Calculated properties

## ZrMn2P2 (zirconium manganese phosphide) [I4/mmm, #139], (1 0 0) surface plane, slab thickness = 5.7 Å
DFT (PBEsol) results
mean distance to the closest neighbouring atom: 2.317 angstrom
height difference between the highest and lowest nuclei in the film: 3.978 angstrom
smallest interatomic separation: 2.190 angstrom

## intermetallic TiRh, (001)-oriented slab, t ≈ 8 Å, outermost Rh atoms replaced with Ni
DFT (PBEsol) results
mean distance to the closest neighbouring atom: 2.461 angstrom
vertical height h between the lowest and highest atoms: 6.470 angstrom
dNN between a substituted site and the rest of the film: 2.378 angstrom

## Hf2NiGe2 [C2/m], (010) surface, 7.8 Å film
DFT (r2SCAN) results
mean distance to the closest neighbouring atom: 2.494 angstrom
height difference between the highest and lowest nuclei in the film: 6.403 angstrom
smallest interatomic separation: 2.268 angstrom

## intermetallic Fe5Pt5Pd2, (100)-oriented slab, ca. 12 Å thick, in the ordered crystal's own setting, outermost Fe sites occupied by Mn
DFT (PBEsol) results
mean distance to the closest neighbouring atom: 2.594 angstrom
vertical height h between the lowest and highest atoms: 10.77 angstrom
dNN between a substituted site and the rest of the film: 2.616 angstrom

## HfTeSe4 [C2/m], sheet, 2 layers
r2SCAN+D3(BJ) results
mean distance to the closest neighbouring atom: 2.700 angstrom
vertical height h between the lowest and highest atoms: 9.356 angstrom
average interlayer spacing: 6.161 angstrom

## LaY3S6 (lanthanum yttrium sulfide) [P2_1/m, #11], (0 1 0) surface plane, slab thickness = 7.9 Å
hybrid DFT (HSE06) results
mean distance to the closest neighbouring atom: 2.635 angstrom
height difference between the highest and lowest nuclei in the film: 6.816 angstrom
smallest interatomic separation: 2.524 angstrom

## intermetallic Fe3Sn, (10-10)-oriented slab, t ≈ 9 Å, outermost Sn atoms replaced with Pb
DFT (PBEsol) results
mean distance to the closest neighbouring atom: 2.444 angstrom
vertical height h between the lowest and highest atoms: 8.307 angstrom
dNN between a substituted site and the rest of the film: 2.740 angstrom

## MoPd3 [R-3m], (11-20) surface, 11.0 Å film
DFT (r2SCAN) results
mean distance to the closest neighbouring atom: 2.627 angstrom
height difference between the highest and lowest nuclei in the film: 9.600 angstrom
smallest interatomic separation: 2.418 angstrom

## HfTiCu, (110) film, about 11 Å thick, with Pd for the outermost Cu
DFT (PBEsol) results
mean distance to the closest neighbouring atom: 2.653 angstrom
vertical height h between the lowest and highest atoms: 8.631 angstrom
dNN between a substituted site and the rest of the film: 2.602 angstrom

## zirconium orthogermanate (ZrGeO4) [P2_1/c, #14], (0 1 0) surface plane, slab thickness = 7.0 Å
DFT (r2SCAN) results
mean distance to the closest neighbouring atom: 1.871 angstrom
height difference between the highest and lowest nuclei in the film: 6.569 angstrom
smallest interatomic separation: 1.793 angstrom

## La3Ni3Ge2 (lanthanum nickel germanide) [Cmcm, #63], (0 0 1) surface plane, slab thickness = 7.9 Å
DFT (r2SCAN) results
mean distance to the closest neighbouring atom: 2.542 angstrom
height difference between the highest and lowest nuclei in the film: 5.539 angstrom
smallest interatomic separation: 2.327 angstrom

## (1 1 0)-oriented intermetallic Mg8La surface [I4/mmm, #139], slab thickness = 20.3 Å
DFT (r2SCAN) results
mean distance to the closest neighbouring atom: 3.140 angstrom
height difference between the highest and lowest nuclei in the film: 18.40 angstrom
smallest interatomic separation: 3.051 angstrom